Computed values

optB88-vdW//r²SCAN+rVV10 predicts that the reaction O-H* + SiH3(NiPr2) → O-SiH2(NiPr2)* + H2 (SiH3(NiPr2) = (diisopropylamino)silane) on SiOCH model surface of methylated a-SiO₂ (2.8 Si-CH₃/nm², 1.4 OH/nm²) (simulation cell cross-section 1.45 nm²) (remark: r2SCAN+rVV10 missed its lab check on barriers; one patch of a glass that a learned potential made; the slab may have a lower form) has an activation barrier (from the adsorbed state) of 1.65 eV and a transition-state energy (relative to the separated reactants) of 0.70 eV.

rev-vdW-DF2//r²SCAN+rVV10 gives the etch step *Hf + *NH2 + HF(g) + H2O(g) → *Hf-F + H2O(g) + NH3(g) (HF turning NH2 into NH3, with H2O as the proton's relay) on aminated monoclinic HfO2(001), with 3.8 bridging NH2 and 3.8 bridging OH per nm² (1.06 nm² cell) (remark: not checked against measurements; the surface is metastable, as it has a lower form) an activation barrier (from the adsorbed state) of 0.09 eV, a transition-state energy (relative to the separated reactants) of -0.94 eV and a reverse barrier (from the adsorbed products) of 1.01 eV.

HSE06-D3(BJ)//r²SCAN+rVV10 gives the reaction C6H11O* + H2 → C6H12O + H* at a full inhibitor layer of 3-hexyne (bound by hexyne + H* → C6H11*; 3.0 per nm²) on hydroxylated monoclinic ZrO₂(1̄11) with 4.5 bridging OH nm⁻² (simulation cell cross-section 1.33 nm²) (remark: r2SCAN+rVV10 missed its lab check on layers' densities and losses; a higher saddle may lie on the way) an activation barrier (from the adsorbed state) of 1.25 eV and a transition-state energy (relative to the separated reactants) of 1.18 eV.

HSE06-D3(BJ)//r²SCAN+rVV10 predicts that the reaction GeH4(g) → GeH3* + H* (dissociative adsorption) at the two atoms of one dimer (bare Si and bare Si) on clean Si0.75Ge0.25(001)-2×1 (2.41 nm² cell) (remark: r2SCAN+rVV10 missed its lab check on barriers; one random arrangement of the alloy) has an activation barrier (from the adsorbed state) of 0.54 eV, a transition-state energy (relative to the separated reactants) of -0.15 eV, a reverse barrier of 2.26 eV and an overall barrier (largest rise from any state to a later one) of 0.54 eV.

HSE06-D3(BJ)//r²SCAN+rVV10 gives the reaction CH3S* + H2 → MeSH + H* at a full inhibitor layer of methanethiol (bound by MeSH + OH* → CH3S* + H2O; 4.5 per nm²) on a-Al₂O₃ with a surface OH coverage of 7.2 per nm² (simulation cell cross-section 1.11 nm²) (remark: r2SCAN+rVV10 missed its lab check on layers' densities and losses; one patch of a glass that a learned potential made; the slab has a lower form) an activation barrier (from the adsorbed state) of 1.60 eV, a transition-state energy (relative to the separated reactants) of 1.48 eV, a reaction energy (from the separated reactants to the adsorbed products) of 0.56 eV, a reaction energy (from the separated reactants to the separated products) of 1.29 eV and a desorption energy of the gaseous product of 0.72 eV.

ωB97M-V//r²SCAN+rVV10 predicts that the reaction NH3(g) → NH2* + H* (dissociative adsorption; NH2 goes to the Ga atom and H to the N atom) at two bonded surface atoms (bare Ga and bare N) on clean (101̄0) face of Al₀.₅Ga₀.₅N (periodic surface cell, 1.27 nm²) (remark: r2SCAN+rVV10 missed its lab check on barriers; one random arrangement of the alloy; the adsorbed state is at another site) has an activation barrier (from the adsorbed state) of 1.22 eV.

rev-vdW-DF2//r²SCAN+rVV10 gives the etch step *RuO3 + *Cl → RuO3Cl(g) (the Ru is an adatom, and takes Cl from the terrace) on Ru(0001) with its terrace covered by 1.0 Cl per nm² (1.01 nm^2 surface supercell) (remark: not checked against measurements; a higher saddle may lie on the way; a lower path may exist; a structure isn't fully relaxed) an activation barrier of 1.02 eV.

r²SCAN+rVV10 predicts that the reaction [C5H7O2]* + Hf(OtBu)4 → OtBu* + [C5H7O2]Hf(OtBu)3 (Hf(OtBu)4 = tetrakis(tert-butoxo)hafnium) at a full inhibitor layer of acetylacetone (enol) (bound by Hacac + NH2* → C5H7O2* + NH3; 3.4 per nm²) on amorphous Si3N4 with 4.3 NH2 and 4.3 NH per nm² (1.16 nm² cell) (remark: not checked against measurements; crowded by its periodic images; from a constrained structure, not a true saddle; its edge-sharing tetrahedra may be unusually reactive; one patch of a glass that a learned potential made; the slab has a lower form) has an activation barrier (from the adsorbed state) of 7.09 eV.

r²SCAN+rVV10 gives the reaction O-H* + SiMe2(NMe2)2 → O-SiMe2(NMe2)* + HNMe2 (SiMe2(NMe2)2 = bis(dimethylamino)dimethylsilane) on amorphous Ta2O5 with 4.7 OH per nm² (1.27 nm² cell) (remark: this method missed its lab check on barriers; a lower path may exist; one patch of a glass that a learned potential made; the saddle may be that of another motion; the slab has a lower form) an activation barrier (from the adsorbed state) of 0.39 eV and a transition-state energy (relative to the separated reactants) of -1.03 eV.

r²SCAN+rVV10 gives the etch step F2(g) → F (on a further H) + F (on the site's own Si), with the surface's Si-Si (the named bond) and Si-H parted, which frees HF (the first reaction of F2 near the Si-Si back bond of (*Si)(*SiH)2SiF) on H-terminated Si(110) (one H per surface Si atom) (supercell cross-section 1.25 nm²) (remark: this method missed its lab check on barriers; another bond may react more easily; no saddle was found) an activation barrier (from the start of the path) of 0.00 eV.

HSE06-D3(BJ)//r²SCAN+rVV10 gives the reaction NH3(g) → NH2* + H* (dissociative adsorption) at neighbouring atoms of two dimers in one row (bare Ge and bare Ge) on adsorbate-free Ge(001)-(2×1) (periodic surface cell, 2.56 nm²) (remark: r2SCAN+rVV10 missed its lab check on barriers) an activation barrier (from the adsorbed state) of 1.44 eV, a transition-state energy (relative to the separated reactants) of 0.25 eV and a reverse barrier of 0.94 eV.

HSE06-D3(BJ)//r²SCAN+rVV10 predicts that the reaction H* + H* → H2(g) (recombinative desorption) at an atom of a step's edge and a top atom bonded to it (C-H and Si-H) on H-covered 4H-SiC(0001) with bilayer steps (2.62 nm² cell) (remark: r2SCAN+rVV10 missed its lab check on barriers) has an activation barrier of 3.46 eV and a reverse barrier (from the adsorbed products) of 0.50 eV.